DFT results

MgZn2N2 (space group P-3m1), (10-11) surface, 7.7 Å thin film / r2SCAN / surface energy per unit area: 1.15 J m⁻²
HfPtGe (space group Pnma), (001) surface, 7.6 Å thin film / mBEEF (remark: doubtful: it includes the strain energy of another functional's geometry) / surface energy per unit area: 1.94 J m⁻²
CoNiCu4 (space group P3m1), (11-20) surface, 6.2 Å thin film / r2SCAN (remark: doubtful: it includes the strain energy of another functional's geometry) / surface energy per unit area: 1.99 J m⁻²
B19 TiAu (space group Pmma), (100) surface, 4.6 Å thin film / AM05 (remark: doubtful: it includes the strain energy of another functional's geometry) / surface energy per unit area: 1.86 J m⁻²
Cu4GaTe5 (space group R3m), (11-20) surface, 4.2 Å thin film / optB88-vdW (remark: doubtful: it includes the strain energy of another functional's geometry) / surface energy per unit area: 0.35 J m⁻²
Sc5PtNi4 (space group P4/mmm), (101) surface, 9.3 Å thin film / WC (remark: doubtful: it includes the strain energy of another functional's geometry) / surface energy per unit area: 2.12 J m⁻²
Ta2AuAl (space group P4mm), (110) surface, 6.0 Å thin film / r2SCAN / surface energy per unit area: 2.04 J m⁻²
AuNiSb (space group F-43m), (110) surface, 10.6 Å thin film / LDA (remark: doubtful: it includes the strain energy of another functional's geometry) / surface energy per unit area: 1.16 J m⁻²